First-principles data

Sn7Ni2Nd3 (Cmmm) by r2SCAN meta-GGA → reflectance (450 nm) 55 %, reflectance (550 nm) 56 %, reflectance (633 nm) 59 %, reflectance (650 nm) 60 %
Cu4LaCa2Si4 (Immm) by r2SCAN meta-GGA → reflectance (450 nm) 47 %, reflectance (550 nm) 43 %, reflectance (633 nm) 48 %, reflectance (650 nm) 50 %
InCa3As2N (Immm) by r2SCAN meta-GGA → reflectance (450 nm) 41 %, reflectance (550 nm) 32 %, reflectance (633 nm) 30 %, reflectance (650 nm) 30 %
ordered In0.75Ga0.25 (Pmmn) by r2SCAN meta-GGA → reflectance (450 nm) 86 %, reflectance (550 nm) 85 %, reflectance (633 nm) 86 %, reflectance (650 nm) 86 %
Ag2Hg2I3 (C2/m) by r2SCAN+rVV10 → reflectance (450 nm) 24 %, reflectance (550 nm) 19 %, reflectance (633 nm) 18 %, reflectance (650 nm) 18 %
Ho3Ni6Si2 (Im-3m) by r2SCAN meta-GGA → reflectance (450 nm) 48 %, reflectance (550 nm) 67 %, reflectance (633 nm) 68 %, reflectance (650 nm) 69 %
Zn2Pd2Mg (C2/m) by r2SCAN meta-GGA → reflectance (450 nm) 47 %, reflectance (550 nm) 66 %, reflectance (633 nm) 71 %, reflectance (650 nm) 72 %
Bi2AuPd2 (C2/m) by r2SCAN meta-GGA → reflectance (450 nm) 61 %, reflectance (550 nm) 62 %, reflectance (633 nm) 63 %, reflectance (650 nm) 63 %
Zr4CuTe8 (F-43m) by r2SCAN+rVV10 → reflectance (450 nm) 25 %, reflectance (550 nm) 32 %, reflectance (633 nm) 39 %, reflectance (650 nm) 42 %
Pd9ZrY2 (P4/mmm) by r2SCAN meta-GGA → reflectance (450 nm) 59 %, reflectance (550 nm) 58 %, reflectance (633 nm) 55 %, reflectance (650 nm) 54 %
La2RhGe (P21/m) by r2SCAN meta-GGA → reflectance (450 nm) 45 %, reflectance (550 nm) 44 %, reflectance (633 nm) 49 %, reflectance (650 nm) 49 %
Al2Y3La (Pmc21) by r2SCAN meta-GGA → reflectance (450 nm) 51 %, reflectance (550 nm) 53 %, reflectance (633 nm) 56 %, reflectance (650 nm) 57 %
In3Pt2 (P-3m1) by r2SCAN meta-GGA → reflectance (450 nm) 55 %, reflectance (550 nm) 57 %, reflectance (633 nm) 55 %, reflectance (650 nm) 53 %
Sn2AlAu2 (Cmc21) by r2SCAN meta-GGA → reflectance (450 nm) 58 %, reflectance (550 nm) 59 %, reflectance (633 nm) 62 %, reflectance (650 nm) 63 %
MnLaC2 (Amm2) by r2SCAN meta-GGA → reflectance (450 nm) 40 %, reflectance (550 nm) 46 %, reflectance (633 nm) 46 %, reflectance (650 nm) 45 %
Al3Ga4ZnLa2 (P-4m2) by r2SCAN meta-GGA → reflectance (450 nm) 61 %, reflectance (550 nm) 60 %, reflectance (633 nm) 61 %, reflectance (650 nm) 61 %
Ta4SnC2As (P-6m2) by r2SCAN meta-GGA → reflectance (450 nm) 49 %, reflectance (550 nm) 51 %, reflectance (633 nm) 53 %, reflectance (650 nm) 55 %
MnCrAs (P4/nmm) by r2SCAN meta-GGA → reflectance (450 nm) 42 %, reflectance (550 nm) 44 %, reflectance (633 nm) 45 %, reflectance (650 nm) 45 %
Zr2Ni2Cu (P4/mbm) by r2SCAN meta-GGA → reflectance (450 nm) 53 %, reflectance (550 nm) 55 %, reflectance (633 nm) 56 %, reflectance (650 nm) 58 %
NiMoHf2 (Fm-3m) by r2SCAN meta-GGA → reflectance (450 nm) 49 %, reflectance (550 nm) 52 %, reflectance (633 nm) 58 %, reflectance (650 nm) 60 %
Al4PdIr2La (R-3m) by r2SCAN meta-GGA → reflectance (450 nm) 49 %, reflectance (550 nm) 55 %, reflectance (633 nm) 55 %, reflectance (650 nm) 56 %
rock-salt CeAs by r2SCAN+rVV10 → reflectance (450 nm) 37 %, reflectance (550 nm) 37 %, reflectance (633 nm) 37 %, reflectance (650 nm) 36 %
Ga6MgCa (Pmm2) by r2SCAN meta-GGA → reflectance (450 nm) 70 %, reflectance (550 nm) 68 %, reflectance (633 nm) 68 %, reflectance (650 nm) 69 %
In2Ag3Ba (Cmcm) by r2SCAN meta-GGA → reflectance (450 nm) 57 %, reflectance (550 nm) 56 %, reflectance (633 nm) 59 %, reflectance (650 nm) 61 %